DFT results

Calculations on Sn3Ba4TeS12 (Pm, no. 6) with HSEsol (remark: doubtful: it includes the strain energy of another functional's geometry) yield an energy of mixing from BaTeS3 and BaSnS3 in the Pnma structure of 23.66 meV/atom.
Calculations on SnBa4Te3S12 (Pm, no. 6) with HSEsol (remark: doubtful: it includes the strain energy of another functional's geometry) yield an energy of mixing from BaTeS3 and BaSnS3 in the Pnma structure of 37.28 meV/atom.
Calculations on Ba2SnTeS6 (Pmn21) with mBEEF (remark: doubtful: it includes the strain energy of another functional's geometry) yield an energy of mixing from BaTeS3 and BaSnS3 in the Pnma structure of 43.10 meV/atom.